Relaxed structures from a DFT study of S on C's site next to S on C's site in C (Fd-3m)

They can include metastable forms and reference structures, such as a clean host or a free molecule. Learned potentials proposed many of the starting structures, and made any amorphous part.

A periodic cell (C254S2, charge +2), relaxed in HSE06:
256
Lattice="-7.0907 7.0907 7.0907 7.0907 -7.0907 7.0907 7.0907 7.0907 -7.0907" pbc="T T T"
C 7.973 6.167 -4.398
C 6.166 7.973 -4.398
C 5.314 5.314 -3.54
C 8.869 5.295 -3.522
C 5.295 8.869 -3.522
C 4.431 4.431 -2.658
C 6.202 6.202 -2.652
C 7.977 4.421 -2.647
C 4.421 7.977 -2.647
C 7.092 1.771 -1.772
C 5.327 3.548 -1.777
C 8.861 3.541 -1.768
C 3.548 5.327 -1.777
C 7.093 5.317 -1.769
C 1.771 7.092 -1.772
C 5.317 7.093 -1.769
C 3.541 8.862 -1.768
C 6.208 0.887 -0.886
C 4.449 2.669 -0.892
C 7.976 2.657 -0.885
C 11.498 2.675 -0.895
C 2.668 4.449 -0.892
C 6.209 4.435 -0.886
C 9.745 4.433 -0.883
C 0.887 6.208 -0.886
C 4.435 6.209 -0.886
C 2.657 7.976 -0.885
C 4.433 9.745 -0.883
C 2.675 11.499 -0.895
C 1.896 1.896 -0.133
C 3.56 0 0
C 7.091 0.003 0.002
C 5.327 1.776 -0.003
C 8.859 1.772 0
C 12.368 1.797 -0.005
C 7.093 3.546 -0.001
C 0 3.56 0
C 3.595 3.595 -0.01
C 10.624 3.553 0.001
C 1.776 5.327 -0.003
C 5.331 5.332 -0.001
C 0.002 7.092 0.002
C 3.546 7.093 -0.001
C 1.772 8.859 0
C 3.553 10.625 0.001
C 1.797 12.368 -0.005
C 6.208 -0.886 0.887
C 4.448 0.889 0.888
C 7.975 0.886 0.886
C 11.501 0.884 0.884
C 2.735 2.735 0.864
C 6.21 2.661 0.885
C 9.744 2.66 0.884
C 0.888 4.448 0.888
C 7.977 4.431 0.884
C 4.457 4.457 0.884
C -0.886 6.208 0.887
C 2.66 6.21 0.885
C 6.211 6.211 0.883
C 0.886 7.976 0.886
C 4.431 7.978 0.884
C 2.659 9.744 0.884
C 0.884 11.502 0.884
S 1.21 1.21 1.21
C 7.092 -1.772 1.771
C 5.327 -0.003 1.776
C 8.859 0 1.772
C 12.368 -0.005 1.796
C 3.582 1.779 1.779
C 7.093 1.77 1.769
C 10.626 1.775 1.775
C 8.861 3.543 1.769
C 1.779 3.583 1.779
C 5.328 3.551 1.77
C -0.003 5.327 1.776
C 3.551 5.328 1.77
C 7.092 5.318 1.767
C -1.772 7.092 1.771
C 1.769 7.093 1.769
C 5.318 7.093 1.767
C 0 8.859 1.772
C 3.543 8.862 1.769
C 1.775 10.626 1.775
C -0.005 12.368 1.796
C 1.896 -0.132 1.896
C -0.133 1.896 1.896
C 7.978 6.202 2.65
C 6.202 7.978 2.65
C 4.449 -0.892 2.668
C 7.976 -0.885 2.657
C 11.498 -0.895 2.675
C 2.735 0.864 2.735
C 6.21 0.885 2.66
C 9.744 0.885 2.659
C 0.864 2.735 2.735
C 4.448 2.665 2.665
C 7.977 2.651 2.65
C 11.512 2.663 2.663
C -0.892 4.449 2.668
C 2.665 4.448 2.665
C 6.209 4.43 2.652
C 9.749 4.429 2.652
C 0.885 6.21 2.66
C 4.43 6.209 2.652
C -0.885 7.976 2.657
C 2.65 7.977 2.65
C 0.885 9.744 2.659
C 4.429 9.75 2.652
C -0.895 11.499 2.675
C 2.663 11.512 2.663
C 5.327 -1.777 3.548
C 8.861 -1.767 3.541
C 7.093 -0.001 3.546
C 8.861 1.769 3.543
C 3.547 3.547 3.547
C 7.092 3.529 3.529
C 10.631 3.547 3.546
C -1.777 5.327 3.548
C 5.313 5.313 3.534
C 8.865 5.31 3.53
C -0.001 7.093 3.546
C 3.529 7.092 3.529
C 7.087 7.088 3.53
C -1.767 8.862 3.541
C 1.769 8.862 3.543
C 5.31 8.865 3.53
C 3.546 10.631 3.546
C 0 0 3.559
C 3.595 -0.01 3.595
C 10.624 0.001 3.553
C 1.779 1.779 3.582
C 5.328 1.77 3.551
C -0.01 3.595 3.595
C 1.77 5.328 3.551
C 0.001 10.625 3.553
C 4.431 -2.658 4.431
C 7.977 -2.647 4.421
C 2.668 -0.892 4.449
C 6.209 -0.886 4.435
C 9.745 -0.883 4.433
C 0.888 0.889 4.448
C 7.977 0.884 4.431
C -0.892 2.669 4.449
C 2.665 2.665 4.448
C 6.209 2.652 4.43
C 9.749 2.652 4.429
C -2.658 4.431 4.431
C 4.43 4.43 4.43
C 7.979 4.399 4.398
C -0.886 6.209 4.435
C 2.652 6.209 4.43
C 6.198 6.198 4.407
C -2.647 7.977 4.421
C 0.884 7.978 4.431
C 4.399 7.98 4.398
C -0.883 9.745 4.433
C 2.652 9.75 4.429
C 4.457 0.884 4.457
C 0.884 4.457 4.457
C 5.314 -3.539 5.314
C 8.869 -3.521 5.295
C 3.548 -1.777 5.327
C 7.093 -1.769 5.317
C 1.776 -0.003 5.327
C 5.331 -0.001 5.331
C -0.003 1.776 5.327
C 3.551 1.77 5.328
C 7.092 1.768 5.318
C -1.777 3.548 5.327
C 5.313 3.534 5.313
C 8.865 3.531 5.31
C 1.77 3.551 5.328
C -3.539 5.314 5.314
C -0.001 5.332 5.331
C 3.534 5.313 5.313
C 7.089 5.264 5.263
C -1.769 7.093 5.317
C 1.768 7.093 5.318
C 5.263 7.089 5.263
C -3.522 8.869 5.295
C 3.53 8.865 5.31
C 8.052 6.086 6.086
C 6.086 8.052 6.086
C 7.973 -4.398 6.166
C 6.202 -2.652 6.202
C 0.887 -0.886 6.208
C 4.435 -0.886 6.209
C -0.886 0.887 6.208
C 2.66 0.885 6.21
C 6.211 0.884 6.211
C 0.885 2.661 6.209
C 4.43 2.652 6.208
C 7.978 2.65 6.201
C -0.886 4.435 6.209
C 2.652 4.43 6.208
C 6.198 4.408 6.198
C -2.652 6.202 6.202
C 0.883 6.211 6.211
C 4.407 6.198 6.198
C -4.398 7.973 6.166
C 2.65 7.978 6.201
S 7.015 7.016 7.015
C 1.771 -1.772 7.092
C 5.317 -1.769 7.093
C 0.002 0.003 7.091
C 3.546 -0.001 7.093
C -1.772 1.771 7.092
C 1.769 1.77 7.093
C 5.318 1.768 7.092
C -0.001 3.546 7.093
C 3.529 3.529 7.092
C 7.087 3.53 7.087
C -1.769 5.317 7.093
C 1.768 5.318 7.092
C 5.263 5.264 7.089
C 3.53 7.088 7.087
C 6.166 -4.398 7.973
C 4.421 -2.647 7.977
C 2.657 -0.885 7.976
C 0.886 0.886 7.975
C 4.431 0.884 7.977
C -0.885 2.657 7.976
C 2.65 2.651 7.977
C 6.202 2.65 7.978
C -2.647 4.421 7.977
C 0.884 4.431 7.977
C 4.399 4.399 7.979
C -4.398 6.167 7.973
C 2.65 6.202 7.978
C 6.086 6.086 8.052
C 5.295 -3.521 8.869
C 3.541 -1.767 8.861
C 1.772 0 8.859
C 0 1.772 8.859
C 3.543 1.769 8.861
C -1.767 3.541 8.861
C 1.769 3.543 8.861
C 5.31 3.531 8.864
C -3.522 5.295 8.869
C 3.53 5.31 8.864
C 4.433 -0.883 9.745
C 2.659 0.885 9.744
C 0.885 2.66 9.744
C 4.429 2.652 9.749
C -0.883 4.433 9.745
C 2.652 4.429 9.749
C 3.553 0.001 10.624
C 1.775 1.775 10.626
C 3.546 3.547 10.631
C 0.001 3.553 10.624
C 2.675 -0.895 11.498
C 0.884 0.884 11.501
C -0.895 2.675 11.498
C 2.663 2.663 11.512
C 1.797 -0.005 12.367
C -0.005 1.797 12.367

A periodic cell (C254S2), relaxed in r2SCAN:
256
Lattice="-7.1201 7.1201 7.1201 7.1201 -7.1201 7.1201 7.1201 7.1201 -7.1201" pbc="T T T"
C 5.363 7.132 -5.354
C 4.458 6.236 -4.451
C 7.962 6.146 -4.364
C 5.335 5.334 -3.55
C 3.568 7.12 -3.561
C 3.548 3.556 -3.543
C 8.898 5.316 -3.538
C 7.111 7.07 -3.494
C 6.225 2.664 -2.663
C 4.441 4.443 -2.659
C 8.005 4.431 -2.652
C 2.671 6.228 -2.668
C 4.461 8.006 -2.672
C 2.682 9.786 -2.68
C 2.648 2.662 -2.644
C 6.219 6.208 -2.631
C 3.553 1.775 -1.753
C 5.338 3.554 -1.77
C 8.889 3.552 -1.777
C 3.551 5.329 -1.77
C 7.117 5.325 -1.758
C 1.784 7.125 -1.783
C 5.335 7.111 -1.766
C 3.569 8.897 -1.786
C 1.789 10.674 -1.79
C 11.507 2.684 -0.952
C 4.453 2.664 -0.876
C 8.009 2.665 -0.885
C 2.653 4.433 -0.87
C 6.229 4.441 -0.876
C 9.777 4.456 -0.892
C 4.442 6.223 -0.88
C 8.009 6.225 -0.875
C 2.673 8.01 -0.894
C 6.23 8.005 -0.882
C 0.898 9.79 -0.89
C 2.676 11.554 -0.905
C 2.701 0.857 -0.847
C 12.377 1.804 -0.1
C 7.128 -0.002 0
C 5.354 1.775 0.008
C 8.899 1.779 -0.001
C 3.573 3.549 0.022
C 7.123 3.557 0.007
C 10.661 3.569 -0.016
C 1.771 5.344 -0.004
C 5.341 5.337 0.008
C 8.896 5.342 0.007
C 3.556 7.117 0
C 7.12 7.118 0.008
C 1.781 8.9 -0.004
C 5.342 8.896 0
C 0.002 10.68 0.002
C 3.565 10.671 -0.007
C 1.791 12.435 -0.018
C 2.089 1.502 0.364
S 0.48 1.871 0.481
C 9.793 -0.886 0.892
C 4.492 0.88 0.914
C 8.016 0.89 0.89
C 11.571 0.908 0.871
C 6.242 2.671 0.896
C 9.79 2.674 0.886
C 0.857 4.473 0.857
C 4.459 4.45 0.9
C 8.013 4.451 0.895
C 2.665 6.229 0.888
C 6.231 6.229 0.894
C 0.887 8.011 0.888
C 4.446 8.007 0.886
C -0.89 9.79 0.898
C 2.667 9.786 0.882
C 0.891 11.564 0.892
C 2.779 2.655 0.986
S 1.642 0.161 1.642
C 7.126 -1.778 1.777
C 10.684 -1.777 1.784
C 5.364 -0.003 1.786
C 8.907 0.003 1.779
C 7.131 1.784 1.78
C 10.688 1.782 1.771
C 1.799 3.545 1.799
C 5.366 3.57 1.794
C 8.905 3.562 1.781
C -0.004 5.344 1.772
C 3.561 5.34 1.781
C 7.126 5.344 1.785
C -1.784 7.125 1.784
C 1.773 7.119 1.774
C 5.337 7.119 1.776
C -0.004 8.9 1.782
C 3.548 8.898 1.766
C -1.79 10.674 1.79
C 1.775 10.676 1.775
C -0.018 12.435 1.792
C 3.671 1.811 1.87
C 0.364 1.502 2.089
C -2.645 2.662 2.648
C 4.43 9.788 2.646
C 9.789 -2.668 2.677
C 4.46 -0.888 2.667
C 8.015 -0.884 2.667
C -0.848 0.857 2.701
C 6.25 0.899 2.673
C 9.799 0.891 2.667
C 4.517 2.691 2.718
C 8.02 2.672 2.67
C -0.871 4.433 2.653
C 2.679 4.457 2.68
C 6.244 4.456 2.672
C -2.668 6.228 2.671
C 0.888 6.229 2.665
C 4.446 6.23 2.664
C -0.894 8.01 2.674
C 2.656 8.007 2.657
C 6.22 8.011 2.661
C -2.68 9.786 2.683
C 0.881 9.786 2.667
C -0.906 11.554 2.676
C 2.664 11.561 2.664
C 2.779 0.963 2.779
C 0.985 2.655 2.779
C 5.336 -1.768 3.545
C 7.128 0.018 3.549
C -3.543 3.556 3.548
C 3.542 7.118 3.542
C 1.765 8.898 3.549
C 5.302 8.903 3.522
C 3.54 10.681 3.54
C 8.898 -1.775 3.558
C 3.588 -0.001 3.589
C -1.754 1.775 3.554
C 5.377 1.79 3.588
C 8.911 1.781 3.556
C 0.022 3.549 3.573
C 3.585 3.571 3.586
C 7.133 3.561 3.562
C -1.77 5.329 3.552
C 1.78 5.34 3.562
C 5.343 5.34 3.555
C -3.562 7.12 3.568
C 0 7.117 3.557
C 7.113 7.123 3.559
C -1.786 8.897 3.569
C -0.007 10.671 3.566
C 1.869 1.811 3.672
C 4.419 -2.653 4.42
C 7.994 -2.653 4.437
C 6.229 -0.855 4.423
C 8.02 0.897 4.448
C -2.66 4.443 4.442
C 8.016 4.447 4.445
C -0.881 6.223 4.443
C 2.664 6.23 4.447
C 6.221 6.226 4.436
C 0.885 8.007 4.447
C 4.415 8.007 4.415
C 2.646 9.788 4.43
C 2.667 -0.888 4.461
C 0.913 0.88 4.493
C 4.475 0.901 4.476
C -0.877 2.664 4.454
C 2.718 2.691 4.518
C 6.252 2.674 4.466
C 0.9 4.45 4.46
C 4.46 4.459 4.461
C -4.451 6.236 4.459
C -2.673 8.006 4.461
C 5.285 -3.525 5.286
C 3.545 -1.768 5.337
C 7.097 -1.723 5.295
C 5.345 0.019 5.345
C 7.133 1.786 5.347
C -1.771 3.554 5.338
C -3.551 5.334 5.335
C 0.008 5.337 5.342
C 3.555 5.34 5.344
C 7.119 5.333 5.328
C -1.767 7.111 5.335
C 1.776 7.118 5.337
C 5.293 7.105 5.293
C -0.001 8.896 5.342
C 3.522 8.903 5.303
C 8.864 -3.564 5.359
C 1.785 -0.003 5.364
C 0.008 1.775 5.355
C 3.587 1.79 5.378
C 1.793 3.57 5.366
C 5.351 3.563 5.351
C -5.355 7.132 5.363
C 7.756 -4.298 6.122
C 6.138 -2.534 6.139
C 6.143 7.98 6.144
C 4.423 -0.855 6.229
C 8.004 -0.875 6.218
C 6.236 0.899 6.237
C -2.664 2.664 6.226
C 0.896 2.671 6.243
C -0.877 4.441 6.23
C 2.671 4.456 6.245
C 6.232 4.45 6.233
C -2.631 6.208 6.219
C 0.894 6.229 6.231
C 4.435 6.226 6.221
C 7.998 6.223 6.222
C -0.882 8.005 6.231
C 2.661 8.011 6.221
C 2.673 0.899 6.25
C 4.466 2.674 6.253
C 6.964 -3.355 6.964
C 5.294 -1.723 7.097
C 3.549 0.018 7.129
C 7.119 0.009 7.119
C 1.78 1.784 7.132
C 5.347 1.786 7.134
C 0.007 3.557 7.124
C 3.561 3.561 7.133
C -1.759 5.325 7.117
C 1.784 5.344 7.127
C 5.328 5.333 7.12
C -3.494 7.07 7.111
C 3.558 7.123 7.114
C 7.064 7.065 7.064
C 6.121 -4.299 7.756
C 4.437 -2.653 7.994
C 2.666 -0.884 8.016
C 6.218 -0.875 8.004
C 0.89 0.89 8.017
C 4.447 0.897 8.02
C -0.886 2.665 8.009
C 2.669 2.672 8.02
C -2.652 4.431 8.006
C 4.445 4.447 8.016
C 0.895 4.451 8.013
C -4.365 6.146 7.962
C -0.875 6.225 8.01
C 6.222 6.223 7.999
C 5.358 -3.564 8.865
C 3.557 -1.775 8.899
C 1.778 0.003 8.907
C -0.001 1.779 8.9
C 3.555 1.781 8.912
C -1.777 3.552 8.89
C 1.781 3.562 8.905
C -3.538 5.316 8.898
C 2.677 -2.668 9.789
C 0.891 -0.886 9.794
C 2.666 0.891 9.799
C 0.885 2.674 9.79
C -0.892 4.456 9.777
C 1.784 -1.777 10.684
C 1.77 1.782 10.689
C -0.016 3.569 10.662
C -0.953 2.684 11.508
C 0.87 0.908 11.571
C -0.101 1.804 12.377

A periodic cell (C254S2), relaxed in HSE06:
256
Lattice="-7.0907 7.0907 7.0907 7.0907 -7.0907 7.0907 7.0907 7.0907 -7.0907" pbc="T T T"
C 6.2 6.198 -6.192
C 7.078 5.324 -5.314
C 5.315 7.089 -5.311
C 6.198 4.433 -4.428
C 4.429 6.203 -4.427
C 3.546 3.544 -3.543
C 7.083 3.55 -3.545
C 5.314 5.319 -3.542
C 3.545 7.091 -3.544
C 2.666 2.659 -2.654
C 6.203 2.661 -2.66
C 9.728 2.673 -2.663
C 4.431 4.431 -2.658
C 7.964 4.441 -2.659
C 2.66 6.205 -2.66
C 6.198 6.209 -2.657
C 4.429 7.978 -2.66
C 3.551 1.775 -1.771
C 7.09 1.776 -1.774
C 10.64 1.758 -1.75
C 1.785 3.545 -1.762
C 5.318 3.546 -1.773
C 8.85 3.547 -1.764
C 3.546 5.317 -1.774
C 7.084 5.322 -1.771
C 5.314 7.093 -1.772
C 3.54 8.863 -1.78
C 2.671 0.89 -0.88
C 6.205 0.892 -0.891
C 9.741 0.884 -0.873
C 4.435 2.661 -0.885
C 7.971 2.66 -0.882
C 2.665 4.433 -0.882
C 6.203 4.43 -0.887
C 4.43 6.2 -0.891
C 2.649 7.977 -0.899
C 0.929 2.653 -0.843
C 0.009 -0.009 0.021
C 3.549 0.012 -0.005
C 7.092 0.006 -0.003
C 10.636 -0.01 0.013
C 1.797 1.775 0.026
C 5.32 1.776 -0.001
C 8.859 1.771 0.006
C 0.009 3.545 0.013
C 3.551 3.547 0.005
C 7.089 3.544 0.002
C 1.773 5.317 0.002
C 5.319 5.313 -0.003
C 3.543 7.082 -0.013
C 1.729 8.869 -0.042
C 2.585 9.768 0.813
C 2.65 -0.866 0.878
C 6.204 -0.874 0.877
C 9.748 -0.89 0.893
C 0.892 0.89 0.899
C 4.434 0.892 0.886
C 7.976 0.888 0.888
C 11.522 0.881 0.894
C -0.882 2.659 0.894
C 2.672 2.66 0.901
C 6.204 2.659 0.887
C 9.752 2.655 0.887
C 0.89 4.433 0.893
C 4.435 4.432 0.889
C 7.98 4.425 0.885
C -0.888 6.205 0.888
C 2.659 6.203 0.887
C 6.206 6.191 0.878
C 0.873 7.977 0.877
C 4.417 7.981 0.865
C 0.865 11.531 0.878
C 3.393 8.835 1.622
C 7.099 -1.76 1.771
C 10.634 -1.778 1.779
C 3.526 -1.736 1.754
C 1.766 0.012 1.777
C 5.317 0.007 1.768
C 8.864 0.001 1.775
C 0.001 1.775 1.779
C 3.551 1.776 1.779
C 7.09 1.772 1.773
C 10.637 1.77 1.775
C -1.771 3.544 1.775
C 1.777 3.547 1.779
C 5.32 3.544 1.775
C 8.868 3.539 1.772
C -0.002 5.317 1.775
C 3.548 5.317 1.776
C 7.1 5.305 1.774
C -1.773 7.091 1.773
C 1.759 7.082 1.771
C 5.332 7.069 1.778
C -0.008 8.863 1.768
C -1.777 10.63 1.779
C 1.736 10.655 1.754
C 2.585 -2.586 2.641
C 6.199 -2.637 2.645
C 2.637 7.981 2.645
C 9.749 -2.661 2.663
C 0.861 -0.861 2.662
C 4.423 -0.874 2.652
C 7.98 -0.881 2.658
C -0.893 0.892 2.664
C 2.658 0.892 2.662
C 6.203 0.888 2.657
C 9.75 0.886 2.659
C -2.657 2.656 2.659
C 0.887 2.661 2.663
C 4.434 2.659 2.662
C 7.978 2.655 2.657
C -0.886 4.431 2.659
C 2.661 4.432 2.663
C 6.209 4.424 2.66
C -2.656 6.203 2.657
C 0.881 6.201 2.658
C 4.442 6.196 2.67
C -0.888 7.978 2.657
C -2.66 9.747 2.662
C 0.873 9.757 2.652
C 5.307 -1.764 3.535
C 8.868 -1.769 3.547
C 1.729 -1.73 3.54
C -0.014 0.014 3.547
C 3.54 0.007 3.546
C 7.088 0 3.542
C -1.775 1.775 3.546
C 1.771 1.776 3.548
C 5.315 1.772 3.543
C 8.862 1.77 3.542
C -3.539 3.539 3.542
C -0.001 3.546 3.546
C 3.546 3.544 3.548
C 7.091 3.539 3.543
C -1.77 5.319 3.542
C 1.769 5.313 3.547
C -3.539 7.089 3.543
C 0 7.093 3.542
C -1.773 8.866 3.543
C 1.764 8.874 3.535
C 7.112 -3.55 3.56
C 3.393 -3.394 3.574
C 5.325 5.305 3.554
C 3.55 7.069 3.56
C 7.99 -2.651 4.434
C 4.417 -2.637 4.428
C 2.649 -0.874 4.432
C 6.201 -0.886 4.429
C 0.881 0.892 4.434
C 4.429 0.888 4.431
C 7.972 0.885 4.426
C -0.888 2.661 4.431
C 2.659 2.659 4.433
C 6.198 2.655 4.426
C 9.748 2.656 4.426
C -2.656 4.433 4.426
C 0.885 4.43 4.431
C 4.432 4.424 4.437
C 7.983 4.419 4.428
C -4.42 6.198 4.428
C -0.885 6.209 4.426
C 2.65 6.191 4.434
C -2.655 7.983 4.426
C 0.886 7.98 4.429
C 6.223 6.168 4.451
C 6.356 -4.404 4.584
C 4.403 7.825 4.584
C 5.332 -3.55 5.34
C 3.543 -1.76 5.327
C 7.09 -1.772 5.318
C 1.769 0.006 5.32
C 5.314 0 5.316
C 8.859 -0.002 5.312
C -0.003 1.776 5.319
C 3.545 1.772 5.318
C 7.076 1.771 5.305
C 1.773 3.544 5.317
C 5.315 3.539 5.32
C 8.857 3.541 5.306
C -1.773 3.55 5.311
C -3.542 5.324 5.306
C 0.001 5.322 5.312
C 3.545 5.305 5.328
C 7.099 5.297 5.328
C -5.298 7.081 5.328
C -1.771 7.104 5.305
C 1.771 7.091 5.318
C 7.164 -5.336 5.392
C 5.336 7.017 5.392
C 6.223 -6.224 6.241
C 4.442 -4.442 6.213
C 2.659 -2.659 6.206
C 6.206 -2.651 6.218
C 0.885 -0.885 6.204
C 4.43 -0.881 6.209
C 7.975 -0.886 6.204
C -0.89 0.889 6.204
C 2.66 0.888 6.204
C 6.198 0.885 6.2
C -2.667 2.667 6.192
C 0.89 2.66 6.2
C 4.429 2.655 6.206
C 7.952 2.656 6.18
C -4.441 4.441 6.184
C -0.887 4.441 6.192
C 2.657 4.425 6.209
C 6.2 4.419 6.211
C -6.201 6.2 6.209
C -2.657 6.229 6.18
C 0.886 6.205 6.204
C 4.438 6.161 6.248
C -1.779 5.361 7.048
C 5.325 -5.326 7.104
C 3.548 -3.549 7.092
C 1.773 -1.774 7.092
C 5.319 -1.769 7.096
C -0.001 0 7.09
C 3.546 0.001 7.092
C 7.084 -0.002 7.087
C -1.784 1.783 7.083
C 1.778 1.771 7.088
C 5.314 1.77 7.09
C 0.008 3.547 7.078
C 3.543 3.539 7.096
C 7.078 3.541 7.085
C -3.565 3.564 7.055
C -5.323 5.322 7.087
C 1.773 5.317 7.092
C 5.315 5.293 7.116
C -2.678 4.505 7.904
C 4.435 -2.661 7.977
C 2.665 -0.89 7.976
C 0.899 0.884 7.969
C 4.431 0.886 7.978
C -0.891 2.673 7.956
C 2.659 2.655 7.98
C 6.198 2.656 7.976
C 0.887 4.431 7.978
C 4.43 4.418 7.991
C -1.745 3.697 8.712
C 3.551 -1.778 8.862
C 1.785 -0.01 8.864
C 0.021 1.758 8.868
C 3.546 1.77 8.865
C 1.773 3.542 8.867
C 2.672 -2.673 9.749
C -0.735 0.734 9.722
S -2.684 2.684 9.725
C 0.929 -0.929 9.757
C 2.666 0.881 9.75
C 0.895 2.648 9.761
C 1.797 -1.798 10.634
C 1.785 1.765 10.644
C 0.073 -0.074 10.655
S -1.748 1.747 10.662
C 0.922 0.867 11.542
